DFT results

carbon impurity at the (11-24)[1-100] symmetric tilt boundary in hexagonal close-packed ruthenium, area per solute atom of 0.65 nm² by DFT-r2SCAN (remark: not checked against measurements; the host has moments that may be an artifact) → FS segregation energy with the solute in its most stable site on either fracture surface, interstitial site in bulk Ru as zero (negative = bound) -1.82 eV
N at the coincidence interface of Ru(0001) with N-terminated TiN(111), one solute atom per 1.01 nm², matched at 16:13 surface cells, rotated by 13.9°, TiN strained by 0.3% and 0.3% by DFT-r2SCAN (remark: not checked against measurements; an idealized interface, with no sites tried inside the TiN) → E_seg,FS (interstitial site in bulk Ru, solute on the TiN fracture surface, negative if favourable) -1.10 eV